Relaxed structures from a DFT study of Sb on Se's site in free-standing monolayer GaSe

They can include metastable forms and reference structures, such as a clean host or a free molecule. Learned potentials proposed many of the starting structures, and made any amorphous part.

A slab (Ga72SbSe71, charge +2, net moment 1 μB), relaxed in r2SCAN+rVV10:
144
Lattice="22.5035 0 0 -11.2517 19.4886 0 0 0 21" pbc="T T F"
Se 7.505 2.164 8.1
Se 11.253 2.164 8.091
Se 15.002 2.163 8.099
Se 5.625 5.414 8.114
Se 9.373 5.406 8.118
Se 13.133 5.406 8.117
Se 16.879 5.415 8.108
Se -3.748 8.666 8.099
Se 0.002 8.655 8.134
Se 3.75 8.666 8.103
Se 7.492 8.663 8.121
Se 11.254 8.663 8.145
Se 15.013 8.663 8.113
Se -5.623 11.911 8.09
Se -1.877 11.9 8.134
Se 1.881 11.902 8.129
Se 5.624 11.912 8.092
Se 9.373 11.919 8.119
Se 13.134 11.918 8.113
Se -7.496 15.157 8.099
Se -3.759 15.16 8.135
Se 3.762 15.16 8.128
Se 7.498 15.158 8.1
Se 11.253 15.159 8.109
Se -5.631 18.411 8.133
Se -1.879 18.415 8.132
Se 1.884 18.414 8.13
Se 5.634 18.41 8.131
Se 3.767 2.165 8.185
Se 18.745 2.167 8.206
Se -1.878 5.424 8.206
Se 1.883 5.428 8.187
Se 0.003 15.158 8.157
Se -9.367 18.396 8.195
Se 9.372 18.397 8.197
Se 0.006 2.167 8.311
Ga 7.498 0.015 9.285
Ga 11.255 0.015 9.273
Ga 15.01 0.013 9.285
Ga 9.384 3.233 9.267
Ga 13.123 3.233 9.265
Ga 1.932 3.28 9.334
Ga 5.673 3.265 9.296
Ga 16.827 3.27 9.297
Ga 20.592 3.272 9.345
Ga 0.007 6.523 9.331
Ga 3.789 6.529 9.298
Ga 7.5 6.495 9.269
Ga 11.254 6.479 9.258
Ga 15.005 6.498 9.267
Ga 18.71 6.531 9.297
Ga -1.883 9.732 9.287
Ga 1.885 9.736 9.287
Ga -5.616 9.757 9.265
Ga 5.616 9.759 9.268
Ga 9.364 9.754 9.259
Ga 13.146 9.755 9.258
Ga -7.485 12.994 9.265
Ga -3.763 12.984 9.273
Ga 0.004 12.976 9.275
Ga 3.763 12.988 9.274
Ga 7.486 12.996 9.266
Ga 11.255 12.995 9.267
Ga -5.641 16.24 9.285
Ga -1.886 16.25 9.274
Ga 1.893 16.25 9.275
Ga 5.64 16.239 9.285
Ga 9.37 16.189 9.296
Ga 13.136 16.189 9.295
Ga 11.256 19.437 9.34
Ga -7.477 19.48 9.327
Ga 7.479 19.473 9.33
Ga 7.505 0.013 11.72
Ga 11.255 0.014 11.708
Ga 15.001 0.012 11.719
Ga 9.395 3.234 11.7
Ga 13.109 3.235 11.699
Ga 5.714 3.266 11.724
Ga 16.783 3.272 11.723
Ga 7.508 6.499 11.705
Ga 11.253 6.482 11.697
Ga 14.997 6.503 11.703
Ga 3.811 6.564 11.725
Ga 18.687 6.568 11.724
Ga -1.885 9.74 11.721
Ga 1.887 9.744 11.721
Ga -5.623 9.767 11.698
Ga 5.623 9.769 11.701
Ga 9.366 9.753 11.697
Ga 13.144 9.754 11.696
Ga -7.48 12.983 11.698
Ga -3.762 12.985 11.708
Ga 0.003 12.979 11.713
Ga 3.762 12.988 11.708
Ga 7.48 12.985 11.699
Ga 11.255 12.985 11.703
Ga -5.636 16.234 11.719
Ga -1.884 16.249 11.712
Ga 1.891 16.248 11.712
Ga 5.634 16.233 11.719
Ga 9.35 16.151 11.723
Ga 13.156 16.151 11.722
Ga 2.066 3.359 11.816
Ga 20.443 3.357 11.834
Ga 0.006 6.528 11.759
Ga 11.253 19.273 11.826
Ga -7.474 19.478 11.756
Ga 7.475 19.472 11.758
Sb 0.005 2.167 12.731
Se 9.382 5.409 12.846
Se 13.124 5.409 12.845
Se 7.5 8.669 12.844
Se 11.255 8.663 12.809
Se 15.005 8.67 12.848
Se 9.372 11.91 12.844
Se 13.135 11.909 12.849
Se 0.002 15.159 12.831
Se 3.873 2.168 12.908
Se 7.549 2.166 12.899
Se 11.253 2.167 12.881
Se 14.954 2.165 12.899
Se 18.626 2.168 12.9
Se 5.651 5.428 12.889
Se 16.851 5.431 12.892
Se -1.939 5.524 12.9
Se 1.94 5.517 12.91
Se -3.775 8.706 12.9
Se 0.001 8.689 12.899
Se 3.775 8.704 12.899
Se -5.627 11.91 12.881
Se -1.879 11.913 12.858
Se 1.882 11.914 12.864
Se 5.627 11.911 12.882
Se -7.477 15.116 12.898
Se 7.477 15.118 12.898
Se 11.253 15.128 12.889
Se -3.75 15.153 12.856
Se 3.752 15.154 12.864
Se -9.314 18.297 12.901
Se 9.318 18.297 12.903
Se -5.603 18.394 12.895
Se -1.869 18.41 12.859
Se 1.873 18.41 12.861
Se 5.603 18.393 12.899

A slab (Ga72SbSe71, charge +1), relaxed in r2SCAN+rVV10:
144
Lattice="22.5035 0 0 -11.2517 19.4886 0 0 0 21" pbc="T T F"
Se 3.802 2.143 8.036
Se 18.702 2.142 8.035
Se -1.88 5.47 8.035
Se 1.881 5.469 8.035
Se -9.331 18.374 8.037
Se 9.331 18.374 8.035
Se 7.525 2.162 8.078
Se 11.252 2.161 8.073
Se 14.978 2.162 8.077
Se 5.622 5.411 8.118
Se 9.379 5.414 8.068
Se 13.125 5.414 8.068
Se 16.882 5.411 8.118
Se 0 8.647 8.133
Se -3.759 8.685 8.075
Se 3.759 8.685 8.075
Se 7.503 8.663 8.067
Se 11.252 8.662 8.065
Se 15.001 8.663 8.067
Se -5.622 11.912 8.072
Se -1.873 11.912 8.082
Se 1.872 11.912 8.082
Se 5.622 11.913 8.071
Se 9.376 11.908 8.067
Se 13.127 11.908 8.068
Se -7.486 15.14 8.077
Se 7.486 15.14 8.076
Se -3.748 15.161 8.084
Se 0 15.159 8.084
Se 3.748 15.161 8.082
Se 11.252 15.163 8.118
Se -5.639 18.414 8.136
Se -1.876 18.404 8.085
Se 1.875 18.403 8.084
Se 5.639 18.414 8.135
Ga 11.252 0 9.244
Se 0 2.166 9.202
Ga 9.394 3.257 9.239
Ga 13.11 3.257 9.239
Ga 7.521 6.508 9.24
Ga 11.252 6.501 9.23
Ga 14.983 6.508 9.24
Ga 9.381 9.743 9.229
Ga 13.123 9.742 9.229
Ga 5.642 9.756 9.237
Ga 16.862 9.756 9.237
Ga -3.751 12.993 9.243
Ga 0 12.996 9.246
Ga 3.75 12.993 9.242
Ga 7.499 12.974 9.237
Ga 11.252 12.971 9.239
Ga 15.004 12.974 9.238
Ga -1.873 16.239 9.248
Ga 1.872 16.239 9.247
Ga 3.734 0.01 9.283
Ga 7.519 0.004 9.257
Ga 14.984 0.005 9.256
Ga 18.77 0.01 9.28
Ga 5.673 3.231 9.254
Ga 16.831 3.23 9.252
Ga 2.26 3.471 9.332
Ga 20.244 3.471 9.331
Ga -3.758 6.546 9.251
Ga 0 6.478 9.279
Ga 3.759 6.546 9.252
Ga -1.888 9.759 9.255
Ga 1.888 9.759 9.254
Ga -9.338 16.209 9.252
Ga -5.62 16.224 9.257
Ga 5.62 16.223 9.255
Ga 9.337 16.21 9.251
Ga 11.251 19.044 9.332
Ga 3.74 0.007 11.728
Ga 7.525 0.004 11.686
Ga 11.252 0 11.678
Ga 14.978 0.004 11.685
Ga 18.764 0.006 11.726
Ga 5.695 3.233 11.698
Ga 16.809 3.232 11.696
Ga 9.402 3.257 11.67
Ga 13.103 3.257 11.669
Ga 0 6.485 11.725
Ga 7.526 6.511 11.668
Ga 11.252 6.503 11.663
Ga 14.978 6.511 11.668
Ga -3.771 6.565 11.696
Ga 3.771 6.565 11.697
Ga 9.382 9.742 11.662
Ga 13.122 9.742 11.663
Ga -1.891 9.764 11.684
Ga 1.891 9.764 11.683
Ga 5.646 9.762 11.667
Ga 16.858 9.762 11.668
Ga -3.75 12.993 11.677
Ga 0 12.998 11.678
Ga 3.75 12.993 11.676
Ga 7.497 12.967 11.668
Ga 11.252 12.965 11.668
Ga 15.007 12.967 11.669
Ga -9.328 16.189 11.697
Ga -5.617 16.218 11.686
Ga -1.871 16.238 11.679
Ga 1.871 16.238 11.679
Ga 5.617 16.218 11.684
Ga 9.328 16.189 11.696
Sb 0 2.166 11.836
Ga 2.27 3.476 11.753
Ga 20.234 3.476 11.752
Ga 11.252 19.034 11.753
Se 11.252 2.165 12.84
Se 5.641 5.424 12.816
Se 9.386 5.419 12.834
Se 13.118 5.419 12.834
Se 16.864 5.422 12.815
Se 0 8.674 12.825
Se 7.51 8.668 12.832
Se 11.252 8.662 12.826
Se 14.994 8.668 12.833
Se -5.625 11.91 12.838
Se -1.874 11.92 12.844
Se 1.874 11.92 12.844
Se 5.626 11.911 12.838
Se 9.376 11.9 12.833
Se 13.128 11.9 12.833
Se 11.251 15.141 12.815
Se -3.741 15.154 12.846
Se 0 15.158 12.842
Se 3.741 15.154 12.845
Se -5.616 18.4 12.828
Se -1.867 18.4 12.846
Se 1.868 18.4 12.846
Se 5.616 18.401 12.826
Se 7.556 2.166 12.856
Se 14.948 2.166 12.856
Se -3.777 8.71 12.854
Se 3.778 8.71 12.854
Se -7.474 15.111 12.856
Se 7.474 15.111 12.854
Se 3.876 2.149 12.965
Se 18.628 2.147 12.963
Se -1.922 5.532 12.962
Se 1.922 5.532 12.962
Se -9.299 18.306 12.963
Se 9.298 18.307 12.963

A slab (Ga72SbSe71, charge +1), relaxed in r2SCAN+rVV10:
144
Lattice="22.5035 0 0 -11.2517 19.4886 0 0 0 21" pbc="T T F"
Se 7.511 2.162 8.111
Se 11.252 2.162 8.107
Se 14.994 2.162 8.104
Se 5.635 5.418 8.115
Se 9.379 5.415 8.11
Se 13.124 5.415 8.108
Se 16.869 5.42 8.107
Se -3.751 8.672 8.107
Se 0.001 8.664 8.132
Se 3.754 8.671 8.113
Se 7.504 8.663 8.111
Se 11.252 8.662 8.104
Se 15 8.664 8.108
Se -5.622 11.911 8.108
Se -1.873 11.909 8.122
Se 1.875 11.909 8.121
Se 5.624 11.91 8.109
Se 9.377 11.906 8.11
Se 13.128 11.906 8.109
Se 11.253 15.147 8.11
Se -7.492 15.151 8.108
Se -3.749 15.159 8.12
Se 0.001 15.157 8.115
Se 3.751 15.158 8.119
Se 7.495 15.151 8.108
Se -5.623 18.405 8.131
Se -1.875 18.404 8.12
Se 1.877 18.404 8.119
Se 5.625 18.405 8.127
Se 3.772 2.163 8.184
Se 18.738 2.165 8.197
Se -1.881 5.43 8.199
Se 1.885 5.431 8.186
Se -9.363 18.39 8.189
Se 9.369 18.391 8.189
Se 0.007 2.165 8.299
Ga 7.513 0.003 9.285
Ga 11.252 0.002 9.276
Ga 14.993 0.004 9.282
Ga 1.933 3.279 9.325
Ga 5.681 3.271 9.295
Ga 9.387 3.252 9.271
Ga 13.118 3.252 9.268
Ga 16.819 3.275 9.291
Ga 20.588 3.274 9.327
Ga 0.006 6.532 9.323
Ga 3.799 6.531 9.296
Ga 7.516 6.504 9.276
Ga 11.252 6.502 9.27
Ga 14.989 6.504 9.271
Ga 18.702 6.534 9.293
Ga 9.382 9.741 9.272
Ga 13.122 9.741 9.27
Ga -1.883 9.751 9.286
Ga 1.885 9.752 9.288
Ga 5.636 9.751 9.273
Ga 16.87 9.751 9.269
Ga -3.751 12.991 9.278
Ga 0.001 12.996 9.281
Ga 3.753 12.991 9.278
Ga 7.501 12.981 9.27
Ga 11.253 12.976 9.273
Ga 15.004 12.981 9.27
Ga -5.623 16.229 9.285
Ga -1.871 16.238 9.28
Ga 1.873 16.238 9.279
Ga 5.625 16.229 9.283
Ga 9.371 16.179 9.292
Ga 13.135 16.179 9.293
Ga 11.256 19.431 9.324
Ga -7.469 19.473 9.32
Ga 7.472 19.468 9.319
Ga 7.52 0.002 11.719
Ga 11.252 0.001 11.708
Ga 14.985 0.002 11.715
Ga 5.721 3.272 11.721
Ga 9.399 3.254 11.704
Ga 13.105 3.253 11.701
Ga 16.776 3.276 11.716
Ga 7.523 6.508 11.71
Ga 11.251 6.504 11.702
Ga 14.98 6.509 11.705
Ga 3.82 6.565 11.722
Ga 18.678 6.57 11.718
Ga 9.384 9.74 11.703
Ga 13.12 9.74 11.702
Ga -1.886 9.758 11.72
Ga 1.887 9.758 11.721
Ga 5.643 9.76 11.705
Ga 16.862 9.761 11.702
Ga -3.751 12.992 11.71
Ga 0.001 12.999 11.712
Ga 3.753 12.991 11.71
Ga 7.496 12.97 11.703
Ga 11.252 12.967 11.707
Ga 15.009 12.97 11.703
Ga 9.352 16.142 11.718
Ga 13.154 16.143 11.718
Ga -5.618 16.223 11.718
Ga -1.869 16.237 11.711
Ga 1.871 16.237 11.71
Ga 5.62 16.224 11.716
Ga -7.467 19.471 11.748
Ga 7.469 19.467 11.746
Ga 2.067 3.358 11.807
Ga 20.442 3.357 11.816
Ga 0.005 6.534 11.751
Ga 11.253 19.27 11.809
Sb 0.003 2.165 12.711
Se 3.874 2.167 12.895
Se 7.552 2.164 12.89
Se 11.252 2.165 12.87
Se 14.951 2.163 12.888
Se 18.625 2.167 12.882
Se 5.657 5.43 12.889
Se 9.387 5.416 12.868
Se 13.117 5.416 12.864
Se 16.845 5.432 12.888
Se -1.941 5.523 12.885
Se 1.939 5.517 12.896
Se -3.775 8.707 12.891
Se 0.001 8.692 12.893
Se 3.775 8.705 12.891
Se 7.51 8.668 12.869
Se 11.253 8.661 12.871
Se 14.995 8.669 12.865
Se -5.625 11.91 12.871
Se -1.874 11.918 12.875
Se 1.876 11.919 12.875
Se 5.627 11.91 12.873
Se 9.375 11.899 12.867
Se 13.13 11.899 12.866
Se -7.474 15.114 12.889
Se 7.475 15.115 12.888
Se 11.253 15.122 12.887
Se -3.742 15.154 12.874
Se 0.001 15.158 12.877
Se 3.744 15.154 12.873
Se -9.315 18.297 12.888
Se 9.317 18.297 12.888
Se -5.6 18.391 12.89
Se -1.867 18.401 12.874
Se 1.869 18.401 12.872
Se 5.6 18.39 12.889

A slab (Ga72SbSe71, net moment 1 μB), relaxed in r2SCAN+rVV10:
144
Lattice="22.5035 0 0 -11.2517 19.4886 0 0 0 21" pbc="T T F"
Se 3.749 2.165 8.136
Se 7.502 2.163 8.072
Se 11.252 2.163 8.057
Se 15.003 2.163 8.067
Se 18.759 2.166 8.14
Se -1.872 5.409 8.14
Se 1.875 5.411 8.135
Se 5.622 5.411 8.082
Se 9.375 5.413 8.059
Se 13.128 5.413 8.057
Se 16.882 5.412 8.076
Se 0.001 8.649 8.099
Se -3.748 8.663 8.069
Se 3.75 8.663 8.072
Se 7.501 8.661 8.059
Se 11.252 8.662 8.051
Se 15.004 8.661 8.057
Se -5.623 11.911 8.056
Se -1.873 11.906 8.069
Se 1.875 11.906 8.07
Se 5.624 11.911 8.057
Se 9.377 11.911 8.058
Se 13.127 11.911 8.058
Se -7.498 15.159 8.07
Se -3.752 15.161 8.07
Se 0 15.158 8.063
Se 3.754 15.161 8.069
Se 7.5 15.159 8.07
Se 11.253 15.162 8.079
Se -9.378 18.409 8.138
Se -5.636 18.412 8.101
Se -1.879 18.407 8.07
Se 1.88 18.407 8.069
Se 5.637 18.412 8.097
Se 9.38 18.41 8.136
Se 0.002 2.165 8.283
Ga 7.505 0.003 9.241
Ga 11.252 0.001 9.224
Ga 15 0.003 9.238
Ga 9.382 3.249 9.221
Ga 13.123 3.249 9.218
Ga 7.505 6.498 9.225
Ga 11.252 6.498 9.214
Ga 15 6.498 9.222
Ga -5.628 9.748 9.218
Ga -1.879 9.745 9.24
Ga 1.88 9.746 9.24
Ga 5.63 9.748 9.221
Ga 9.379 9.743 9.214
Ga 13.126 9.743 9.213
Ga -7.499 12.988 9.219
Ga -3.751 12.992 9.224
Ga 0.001 12.994 9.226
Ga 3.752 12.992 9.224
Ga 7.5 12.988 9.22
Ga 11.252 12.989 9.224
Ga -5.626 16.236 9.241
Ga -1.874 16.24 9.227
Ga 1.875 16.24 9.225
Ga 5.628 16.237 9.239
Ga 3.754 -0.001 9.291
Ga 1.922 3.274 9.346
Ga 5.647 3.253 9.255
Ga 16.857 3.254 9.251
Ga 0.002 6.5 9.29
Ga 3.765 6.511 9.255
Ga 18.738 6.511 9.252
Ga 9.372 16.221 9.252
Ga 13.133 16.22 9.253
Ga 11.253 19.439 9.35
Ga 7.498 19.486 9.289
Ga 20.59 3.271 9.352
Ga 13.111 3.25 11.649
Ga 11.252 6.501 11.645
Ga 9.381 9.742 11.645
Ga 13.124 9.742 11.644
Ga -5.636 9.758 11.649
Ga 7.514 0.001 11.673
Ga 11.252 0.001 11.655
Ga 14.991 0.002 11.67
Ga 5.684 3.254 11.684
Ga 9.393 3.251 11.652
Ga 16.817 3.255 11.679
Ga 0.002 6.509 11.721
Ga 3.784 6.543 11.683
Ga 7.513 6.503 11.657
Ga 14.992 6.503 11.654
Ga 18.717 6.545 11.68
Ga -1.882 9.754 11.671
Ga 1.883 9.754 11.672
Ga 5.637 9.758 11.652
Ga -7.494 12.977 11.65
Ga -3.75 12.992 11.656
Ga 0.001 12.996 11.657
Ga 3.751 12.992 11.655
Ga 7.495 12.977 11.651
Ga 11.252 12.98 11.655
Ga -5.621 16.229 11.673
Ga -1.871 16.239 11.657
Ga 1.873 16.239 11.656
Ga 5.621 16.23 11.67
Ga 9.353 16.187 11.681
Ga 13.152 16.186 11.681
Ga -7.49 19.483 11.722
Ga 7.491 19.481 11.719
Ga 1.994 3.316 11.797
Ga 20.51 3.317 11.806
Ga 11.253 19.352 11.803
Se 7.549 2.165 12.837
Se 11.253 2.165 12.817
Se 14.955 2.165 12.834
Se 5.65 5.428 12.834
Se 9.386 5.417 12.811
Se 13.119 5.416 12.809
Se 16.853 5.428 12.832
Se -3.774 8.703 12.835
Se 0 8.692 12.842
Se 3.774 8.703 12.836
Se 7.509 8.668 12.811
Se 11.253 8.662 12.808
Se 14.996 8.668 12.809
Se -5.625 11.91 12.816
Se -1.875 11.921 12.82
Se 1.876 11.921 12.821
Se 5.626 11.91 12.817
Se 9.375 11.9 12.81
Se 13.13 11.9 12.81
Se -7.477 15.116 12.836
Se 7.478 15.117 12.835
Se 11.252 15.13 12.833
Se -3.74 15.152 12.821
Se 0.001 15.158 12.819
Se 3.742 15.152 12.82
Se -5.599 18.391 12.842
Se -1.865 18.4 12.821
Se 1.867 18.4 12.819
Se 5.6 18.391 12.84
Sb 0.002 2.166 12.949
Se 3.862 2.165 12.884
Se 18.639 2.164 12.879
Se -1.931 5.513 12.881
Se 1.931 5.509 12.884
Se -9.319 18.308 12.883
Se 9.32 18.309 12.882

A slab (Ga72SbSe71, net moment 1 μB), relaxed in r2SCAN+rVV10:
144
Lattice="22.5035 0 0 -11.2517 19.4886 0 0 0 21" pbc="T T F"
Se -0.036 2.153 7.904
Se 3.742 2.15 7.905
Se 7.498 2.161 7.89
Se 11.249 2.166 7.89
Se 15.002 2.167 7.893
Se 18.763 2.179 7.926
Se -1.884 5.415 7.897
Se 1.857 5.409 7.912
Se 5.614 5.408 7.905
Se 9.367 5.41 7.889
Se 13.118 5.413 7.885
Se 16.868 5.417 7.879
Se -3.753 8.672 7.871
Se 0 8.666 7.889
Se 3.745 8.658 7.897
Se 7.493 8.657 7.892
Se 11.243 8.659 7.883
Se 14.996 8.663 7.876
Se -5.623 11.913 7.87
Se -1.87 11.913 7.884
Se 1.881 11.913 7.89
Se 5.626 11.908 7.895
Se 9.371 11.907 7.889
Se 13.123 11.908 7.878
Se -7.492 15.152 7.872
Se -3.742 15.158 7.884
Se 0.01 15.161 7.888
Se 3.76 15.163 7.895
Se 7.505 15.161 7.899
Se 11.249 15.154 7.885
Se -9.374 18.4 7.892
Se -5.617 18.401 7.886
Se -1.867 18.406 7.888
Se 1.885 18.41 7.894
Se 5.638 18.413 7.9
Se 9.392 18.416 7.93
Ga 1.84 3.223 9.027
Ga 5.62 3.236 9.049
Ga 9.373 3.246 9.049
Ga 13.125 3.25 9.048
Ga 11.245 6.495 9.045
Ga 14.996 6.499 9.04
Ga 18.739 6.51 9.036
Ga -5.63 9.749 9.032
Ga -1.88 9.748 9.043
Ga 9.371 9.742 9.047
Ga 13.121 9.744 9.038
Ga -7.499 12.988 9.033
Ga -3.75 12.991 9.04
Ga 0.004 12.996 9.047
Ga 11.251 12.989 9.043
Ga -9.368 16.227 9.035
Ga -5.621 16.234 9.042
Ga -1.868 16.24 9.046
Ga -3.745 19.482 9.049
Ga 0.024 -0.001 9.101
Ga 11.258 0 9.05
Ga 15.012 0.005 9.057
Ga 18.758 0.01 9.071
Ga -1.878 3.271 9.12
Ga 16.873 3.258 9.054
Ga -0.023 6.506 9.058
Ga 3.735 6.493 9.054
Ga 7.496 6.494 9.052
Ga 1.871 9.749 9.052
Ga 5.621 9.742 9.054
Ga 3.753 12.997 9.053
Ga 7.502 12.993 9.053
Ga 1.883 16.244 9.052
Ga 5.633 16.249 9.059
Ga 9.383 16.241 9.058
Ga -7.496 19.465 9.055
Ga 0.097 0.034 11.539
Ga 11.261 0 11.481
Ga 15.016 0.007 11.49
Ga 18.77 0.019 11.499
Ga 1.853 3.212 11.458
Ga 5.634 3.239 11.481
Ga 9.375 3.246 11.482
Ga 13.123 3.251 11.48
Ga 16.866 3.267 11.484
Ga -0.029 6.512 11.488
Ga 3.744 6.495 11.487
Ga 7.499 6.495 11.484
Ga 11.244 6.496 11.477
Ga 14.991 6.503 11.471
Ga 18.722 6.538 11.464
Ga 5.622 9.742 11.486
Ga 9.372 9.741 11.479
Ga 13.121 9.743 11.47
Ga -5.635 9.757 11.463
Ga -1.882 9.751 11.476
Ga 1.872 9.752 11.484
Ga -7.494 12.979 11.464
Ga -3.749 12.991 11.471
Ga 0.005 12.997 11.479
Ga 3.754 12.999 11.484
Ga 7.503 12.993 11.485
Ga 11.251 12.984 11.475
Ga -9.351 16.197 11.464
Ga -5.617 16.229 11.475
Ga -1.866 16.239 11.478
Ga 1.884 16.245 11.483
Ga 9.392 16.236 11.489
Ga 5.637 16.251 11.491
Ga -7.487 19.455 11.486
Ga -3.739 19.481 11.481
Ga -1.814 3.299 11.56
Se 3.74 2.149 12.626
Se 7.503 2.157 12.646
Se 11.25 2.166 12.642
Se 14.995 2.174 12.647
Se 18.738 2.188 12.642
Se 1.847 5.386 12.625
Se 5.615 5.404 12.638
Se 9.371 5.411 12.642
Se 13.119 5.418 12.636
Se 16.864 5.434 12.636
Se -3.77 8.693 12.634
Se -0.002 8.677 12.644
Se 3.742 8.659 12.649
Se 7.496 8.658 12.645
Se 11.248 8.661 12.636
Se 14.997 8.669 12.627
Se -5.625 11.911 12.631
Se -1.873 11.916 12.634
Se 1.879 11.916 12.643
Se 5.625 11.909 12.645
Se 9.377 11.904 12.64
Se 13.13 11.906 12.629
Se -7.481 15.128 12.634
Se 11.265 15.145 12.637
Se -3.74 15.153 12.634
Se 0.008 15.16 12.64
Se 3.759 15.163 12.645
Se 7.509 15.158 12.65
Se -9.323 18.325 12.648
Se -5.604 18.392 12.643
Se -1.863 18.403 12.64
Se 1.885 18.41 12.643
Se 9.401 18.414 12.636
Se -1.929 5.499 12.651
Se 5.639 18.415 12.654
Sb -0.044 2.147 13.13

A slab (Ga72SbSe71, charge +1), relaxed in HSE06:
144
Lattice="22.6561 0 0 -11.328 19.6207 0 0 0 21" pbc="T T F"
Se 3.828 2.159 8.033
Se 18.827 2.159 8.031
Se -1.896 5.507 8.032
Se 1.896 5.506 8.033
Se -9.395 18.495 8.032
Se 9.396 18.496 8.032
Se 7.576 2.177 8.077
Se 11.328 2.177 8.073
Se 15.08 2.177 8.076
Se 5.662 5.449 8.115
Se 16.993 5.449 8.114
Se 9.442 5.452 8.072
Se 13.213 5.452 8.071
Se -3.785 8.743 8.077
Se 0 8.706 8.13
Se 3.786 8.742 8.078
Se 7.554 8.722 8.073
Se 11.328 8.72 8.072
Se 15.101 8.722 8.071
Se -5.661 11.992 8.073
Se -1.885 11.991 8.083
Se 1.886 11.991 8.084
Se 5.661 11.992 8.075
Se 9.44 11.987 8.072
Se 13.216 11.987 8.072
Se -7.537 15.24 8.076
Se 7.538 15.241 8.078
Se -3.773 15.262 8.082
Se 0.001 15.26 8.082
Se 3.774 15.262 8.084
Se 11.328 15.262 8.115
Se -5.676 18.538 8.128
Se -1.888 18.528 8.082
Se 1.889 18.528 8.083
Se 5.676 18.538 8.128
Ga 7.569 0.003 9.246
Ga 11.328 0 9.236
Ga 15.087 0.004 9.246
Se -0.001 2.18 9.222
Ga 5.711 3.255 9.244
Ga 9.458 3.278 9.233
Ga 13.198 3.278 9.233
Ga 16.945 3.255 9.242
Ga 11.328 6.544 9.229
Ga -3.787 6.589 9.243
Ga 3.786 6.588 9.245
Ga 7.571 6.551 9.237
Ga 15.085 6.551 9.235
Ga -1.9 9.823 9.248
Ga 1.9 9.823 9.248
Ga 5.68 9.821 9.235
Ga 9.444 9.808 9.229
Ga 13.212 9.808 9.229
Ga 16.976 9.821 9.233
Ga -3.776 13.08 9.236
Ga 0 13.084 9.24
Ga 3.777 13.08 9.238
Ga 7.55 13.061 9.234
Ga 11.328 13.058 9.236
Ga 15.106 13.061 9.233
Ga -9.402 16.317 9.242
Ga -5.658 16.334 9.246
Ga -1.884 16.349 9.239
Ga 1.885 16.349 9.24
Ga 5.659 16.334 9.248
Ga 9.404 16.317 9.243
Ga 3.762 0.007 9.267
Ga 18.894 0.009 9.267
Ga 2.272 3.492 9.324
Ga 20.383 3.493 9.322
Ga 0 6.524 9.268
Ga 11.328 19.176 9.323
Ga 3.769 0.004 11.738
Ga 7.576 0.003 11.7
Ga 11.328 0 11.694
Ga 15.081 0.004 11.7
Ga 18.888 0.003 11.738
Ga 5.734 3.257 11.713
Ga 9.465 3.279 11.689
Ga 13.191 3.279 11.688
Ga 16.923 3.257 11.711
Ga 0 6.531 11.739
Ga 11.328 6.546 11.687
Ga -3.799 6.607 11.712
Ga 3.799 6.606 11.714
Ga 7.577 6.554 11.691
Ga 15.08 6.554 11.689
Ga -1.902 9.829 11.701
Ga 1.903 9.829 11.702
Ga 5.685 9.827 11.69
Ga 9.445 9.807 11.687
Ga 13.211 9.807 11.686
Ga 16.972 9.827 11.689
Ga -3.776 13.08 11.694
Ga 0 13.086 11.696
Ga 3.776 13.08 11.696
Ga 7.548 13.054 11.69
Ga 11.328 13.052 11.69
Ga 15.109 13.054 11.688
Ga -9.393 16.296 11.711
Ga -5.655 16.328 11.7
Ga -1.883 16.348 11.695
Ga 1.884 16.348 11.696
Ga 5.656 16.328 11.701
Ga 9.395 16.297 11.712
Sb -0.001 2.18 11.84
Ga 2.281 3.497 11.768
Ga 20.373 3.498 11.767
Ga 11.33 19.166 11.767
Se 5.679 5.458 12.83
Se 9.449 5.454 12.849
Se 13.208 5.454 12.848
Se 16.978 5.459 12.828
Se 0 8.732 12.838
Se 7.56 8.726 12.85
Se 11.329 8.72 12.844
Se 15.097 8.726 12.848
Se 9.44 11.981 12.849
Se 13.218 11.981 12.849
Se 11.329 15.243 12.829
Se -5.653 18.524 12.836
Se 5.654 18.525 12.837
Se 7.605 2.179 12.865
Se 11.328 2.179 12.852
Se 15.052 2.18 12.864
Se -3.802 8.766 12.865
Se 3.802 8.766 12.866
Se -5.663 11.991 12.852
Se -1.886 12 12.855
Se 1.887 12 12.856
Se 5.664 11.991 12.854
Se -7.524 15.215 12.864
Se 7.526 15.215 12.865
Se -3.767 15.257 12.855
Se 0 15.261 12.853
Se 3.767 15.257 12.856
Se -1.88 18.525 12.855
Se 1.881 18.525 12.855
Se 3.903 2.162 12.969
Se 18.754 2.161 12.968
Se -1.935 5.569 12.968
Se 1.935 5.568 12.968
Se -9.36 18.429 12.967
Se 9.362 18.43 12.968
